| crystal | space group | functional | m_e* along a [mₑ] | effective mass of electrons along the crystallographic b axis [mₑ] | electron mass parallel to the c-axis [mₑ] |
|---|---|---|---|---|---|
| LiInGeO₄ | Pnma | r2SCAN | 0.32 | 0.36 | 0.37 |